First-principles data

* CaLaCo4 (F-43m), neutral Ca vacancy, 24-atom cell: PBEsol near-Fermi-level density of states (DOS, window half-width ≈ 0.4 eV) 1.395 states/eV per atom, spin polarization ratio near the Fermi energy -58.66 %, total spin magnetic moment of the cell 15.5 μ_B, maximum local spin moment 1.460 μ_B